| Crystal | Space group | Case | Method | Remark | Result |
|---|---|---|---|---|---|
| La$_{5}$PSe$_{4}$ | I4/mmm, tetragonal | - | DFT-r2SCAN | - | volume per atom 28.3 Å³/atom |
| CuKCs$_{4}$O$_{2}$Se | P4/mmm, tetragonal | I on the Se site, site fraction 1/4 | mBEEF | doubtful: it includes the strain energy of another functional's geometry | substitutional energy 0.49 eV |
| Ni$_{5}$Pd$_{4}$Fe$_{4}$ | - | thin film exposing the (100) face, about 9 Å thick, orientation given in the ordered crystal's axes, with cobalt in place of the outermost iron | HISS | doubtful: the cells may be in different spin or electronic states, so their differences needn't come from the stated change | DOS near E$_{F}$ (about ±0.2 eV) 0.155 states/eV per atom; spin polarisation near the Fermi level -12.39 % |
| CaMg5P4 | P-3m1 | neutral P vacancy (next to 3 Ca and 4 Mg), 40-atom cell | DFT-HSE06 | doubtful | calculated widest gap in the density of states around E$_{F}$ 1.082 eV; net spin magnetisation per cell 0.500 Bohr magnetons; largest local spin magnetic moment μ$_{spin}$ 0.018 Bohr magnetons |
| AgLiTl$_{2}$Br$_{2}$Cl$_{2}$ | Pmm2, orthorhombic | - | DFT-r2SCAN | - | formation enthalpy -1.17 eV per atom |
| ZnNiMg$_{4}$ | Fmmm, orthorhombic | Ag on the Mg site (site 2 of 2), site fraction 1/16 | HSE12 | - | DOS near E$_{F}$ (about ±0.4 eV) 0.306 states/eV per atom |
| RhMg$_{2}$Sr(11$\bar{2}$0) surface | R3m, rhombohedral | 4.6 Å thick film | DFT-r2SCAN | - | nearest-neighbor distance averaged over all atoms 2.649 Å; slab thickness d between the centres of the outermost atoms 3.134 Å; shortest nearest-neighbor distance 2.541 Å |
| MgCa$_{2}$O$_{3}$(001) surface | Immm, orthorhombic | 19.5 Å thick film | GW (G0W0@PBEsol) | doubtful | calculated minimum direct band gap 3.668 eV |
| ordered HfAs$_{0.5}$P$_{0.5}$(11$\bar{2}$0) surface | P6$_{3}$/mmc, hexagonal | 5.5 Å thick film | DFT (LDA) | - | work function φ 4.37 eV |
| tetragonal SmCo2B2 | I4/mmm, no. 139 | - | mBEEF | doubtful: it includes the strain energy of another functional's geometry | formation enthalpy -0.33 eV per atom |
| ordered InP$_{0.8}$Sb$_{0.2}$ | Cm, monoclinic | - | DFT-r2SCAN | - | formation enthalpy -0.32 eV per atom |
| PbSnSe2 | P4/nmm | - | DFT-PBEsol | - | length of lattice vector a 4.251 Å; unit-cell parameter c 12.07 Å; ρ 7.365 g/cc; nearest-neighbor distance averaged over all atoms 2.976 Å; shortest nearest-neighbor distance 2.955 Å |